DFT results

## unimolecular decomposition of the free PtCl₂ cation to Cl + PtCl⁺
ωB97M-V//ωB97X-D3(BJ) results
remark: not checked against measurements
energy change on dissociation at 0 K: 2.34 eV

## layered hexagonal (held flat) ZnO with Mg on 50% of the cation sites, with the dopants filling whole columns along c, stress-free, Zn24Mg24O48 cell
r2SCAN+rVV10 results
remark: the same calculation in HSE06 missed its lab check
theoretical band gap (counting any defect levels): 2.09 eV

## a vacancy of W in free-standing monolayer WSe2 (2H) under 4% biaxial tension
HSE results
remark: not checked against measurements
E_form (neutral, bcc W reference): 5.19 eV
defect formation energy in the neutral charge state, W-rich limit: 5.19 eV
defect formation energy in the neutral charge state, Se-rich limit: 3.38 eV

## zinc blende AlN with Zn on 8.33% of the cation sites and Zr on 8.33% of the cation sites, stress-free, one quasi-random Al40Zn4Zr4N48 cell
r²SCAN results
remark: not checked against measurements
cell length a: 4.440 Å

## sinoite (disilicon dinitride oxide), O-on-N antisite complexed with an O-on-N antisite, in the q = -2 charge state
r²SCAN results
remark: the vacancy's electrons may be shared out unevenly
atoms-in-molecules (AIM) charge of one silicon atom 2.5 Å from the defect's center: 1.92 e
atoms-in-molecules (AIM) charge of one nitrogen atom 2.6 Å from the defect's center: -2.31 e
atoms-in-molecules (AIM) charge of one oxygen atom 2.7 Å from the defect's center: -1.63 e
atoms-in-molecules (AIM) charge of one silicon atom 2.9 Å from the defect's center: 2.51 e
atoms-in-molecules (AIM) charge of one silicon atom 3.0 Å from the defect's center: 3.14 e
atoms-in-molecules (AIM) charge of one nitrogen atom 3.4 Å from the defect's center: -2.27 e

## otherwise H-terminated Ge(001)-2×1, band of the antisymmetric deformation of SiH3 bonded to Ge (4 modes per cell) at the reacting site after the step Si2H6(g) → SiH3* + SiH3* (at the two atoms of one dimer (bare Ge and bare Ge)), in-plane cell area of 2.6 nm²
r2SCAN+rVV10 results
remark: not checked against measurements; this method's intensities are noisy on Si and Ge, and weak ones by twofold or more; the product may have lower forms
integrated IR absorption intensity per cell, polarised along the surface normal: 9.6 km/mol

## gas-phase reaction SiMe3(hfac) → SiMe3 + hfac, hfac: hexafluoroacetylacetonato
CCSD(T)//PBE0-D3(BJ) results
remark: not checked against measurements
DH_298 (bond dissociation enthalpy): 449.1 kJ/mol

## the gas-phase dissociative ionization e⁻ + Zr(SiH3)(OMe)3 → Zr(SiH3)(OMe)2 + OCH3⁺ (rearranged) + 2 e⁻
PBE0-D3(BJ)//ωB97X-D3(BJ) results
remark: not checked against measurements
Eth (thermochemical, 0 K): 12.32 eV

## formation of TaCl₄ and CH₃Cl from TaCl₅ and CH₃ via gas-phase abstraction
PW6B95-D3(BJ)//ωB97X-D3(BJ) results
remark: the same calculation in ωB97M-V missed its lab check on transition metals' reaction enthalpies; strong spin-orbit coupling is left out
ΔH of reaction at 298 K: -0.6 kJ/mol

## electron-induced heterolytic cleavage ReO₃(OH) → ReO₂(OH)⁺ + O⁻ in the gas phase
PBE0-D3(BJ)//ωB97X-D3(BJ) results
remark: not checked against measurements
Eth (thermochemical, 0 K): 13.91 eV

## hydrolysis of Si(OH)₃–OSiH₃ (a cluster mimicking SiO₂) at the Si–O bond promoted by H₂SO₄(aq), associative reaction path, 1 M etchant as a preformed complex, 3 added explicit waters
ωB97M-V/C-PCM//B3LYP-D4 results
remark: this method missed its lab check
Gibbs free energy of the reactant complex relative to the separated reactants at 25 °C: 11.7 kJ/mol
G(TS1) − G(separated reactants) for Si–O bond formation with H transfer at 25 °C: 65.3 kJ/mol
G(first intermediate, adduct) − G(separated reactants) at 25 °C: 59.1 kJ/mol
second-intermediate free energy referenced to the free reactants (adduct, 25 °C): 69.6 kJ/mol
ΔGPC relative to isolated reactants (T = 25 °C): 34.1 kJ/mol

## clean (110) surface of molybdenum, Ru atom (bonded to 7 C, and to 3 Mo of the surface) of intact adsorbed (benzene)(1,3-cyclohexadiene)ruthenium, surface concentration Γ = 0.89 nm⁻²
r2SCAN on r2SCAN+rVV10 geometries results
remark: partly dissociated, with a bond stretched by over 18%
initial-state Bader charge of Ru (no core hole): 0.29 e
final-state Bader charge of Ru, including the core-hole charge: -0.01 e
Bader electrons gained by the adsorbate upon core-hole creation (overestimates the charge transfer): 0.94